Calculated properties

Within B3LYP-D4/C-PCM with no outer waters, aqueous [Fe(H2P2O7)(H2O)4]⁺ (octahedral, sextet, ligand bound by 2 phosphoryl O, protonated at phosphoryl O ×2; ligand, in any protonation state: pyrophosphate) is found to have a maximum harmonic frequency ω$_{max}$ of 3804 cm⁻¹. Within scalar-relativistic CCSD(T), the Cu–Rh pair (neutral atoms, isolated) (state: lowest found, energy reference: free atoms) (remark: not checked against measurements; less sure, as one determinant describes the pair poorly) is found to have an interatomic potential at 0.5 Å of 2022.9 eV.